- MnSiTe3 in C2/m: r2SCAN average volume per atom 29.7 Å3/atom